{"compound": "tetragonal AlW4Nb2Ta", "space_group": "P4/mmm", "system": "neutral W_Al defect, relative to the pure elements, supercell of 32 atoms", "method": "PBE", "formation energy [eV]": -1.04}
{"compound": "orthorhombic Sn4Cu", "space_group": "Ccce", "system": "(110)-oriented surface, slab thickness = 5.6 Å", "method": "PBE", "mean distance to the nearest neighbour [Å]": 2.717, "distance between the film's outermost nuclei [Å]": 4.574, "shortest distance between two atoms [Å]": 2.696}
{"compound": "GeSi2N4", "space_group": "I-42d", "system": "neutral Li interstitial, 28-atom cell, from the pure elements", "method": "SevenNet-0 (machine-learned potential)", "formation energy [eV]": 1.43}
{"compound": "tetragonal Ag3AsSe4", "space_group": "I-42m", "system": "Hg_Ag defect (site 1 of 2), substituted fraction x = 1/12", "method": "PET-OMAD-S (machine-learned potential)", "substitution energy [eV]": -0.20}
{"compound": "orthorhombic Sn8AuPd", "space_group": "C222", "system": "(010)-oriented surface, slab thickness = 5.8 Å", "method": "PBEsol", "mean distance to the nearest neighbour [Å]": 2.750, "distance between the film's outermost nuclei [Å]": 2.753, "shortest distance between two atoms [Å]": 2.740}
{"compound": "dhcp Al", "space_group": "P63/mmc", "method": "LAK", "remark": "doubtful", "density of states within about 0.4 eV of the Fermi level [states/eV per atom]": 0.392}
{"compound": "cubic In3Lu", "space_group": "Pm-3m", "method": "PBEsol", "remark": "doubtful", "mean Fermi velocity [10⁵ m/s]": 7.258}
{"compound": "cubic Ta (tantalum)", "space_group": "Im-3m", "system": "(110)-oriented surface, slab thickness = 13.9 Å", "method": "r2SCAN", "remark": "doubtful: it includes the strain energy of another functional's geometry", "surface energy [J/m2]": 2.53, "measured": "Ta (Im-3m): mean surface energy = 2.5 J/m² (solid at melting point)"}
{"compound": "trigonal PbGe11", "space_group": "P3m1", "system": "neutral Vac_Ge defect (site 5 of 11), germanium-rich, 48 atoms/cell", "method": "PBE", "remark": "doubtful: it includes the strain energy of another functional's geometry", "formation energy [eV]": 1.73}
{"compound": "rhombohedral ordered Ge0.5Si0.5CrTe3", "space_group": "R3", "system": "neutral Te_i defect, relative to the pure elements, supercell of 30 atoms", "method": "r2SCAN+rVV10", "remark": "doubtful: it includes the strain energy of another functional's geometry", "formation energy [eV]": 1.76}
{"compound": "K2NaAlAs2", "space_group": "Ibam", "system": "(010) surface, 7.6 Å film", "method": "HSE06@PBE", "calculated smallest direct gap [eV]": 1.425}
{"compound": "monoclinic Ti2Zr2NbHfN6", "space_group": "Pm", "method": "r2SCAN", "density of states within about 0.4 eV of the Fermi level [states/eV per atom]": 0.403}
{"compound": "rhombohedral ordered Cd0.5Zn0.5S", "space_group": "R3m", "method": "PBEsol", "volume [Å³/atom]": 21.9}
{"compound": "trigonal ordered Sc0.5Al0.5N", "space_group": "P-3m1", "system": "Hf_Sc defect (site 1 of 2), substituted fraction x = 1/12", "method": "PET-OMat-S (machine-learned potential)", "substitution energy [eV]": -0.08}
{"compound": "trigonal ordered Ga0.5Al0.5Sb", "space_group": "P3m1", "system": "(11-20)-oriented surface, slab thickness = 6.6 Å", "method": "PBE", "surface energy [J/m2]": 0.46}
{"compound": "tetragonal PbTiO3", "space_group": "P4mm", "system": "N substituting for O (2-fold site), 1 in 18", "method": "PBE", "lattice constant a [Å]": 3.829, "lattice constant c [Å]": 4.831, "mean distance from the doped site to its 2 nearest neighbours [Å]": 2.031, "change in volume per atom [%]": 0.782}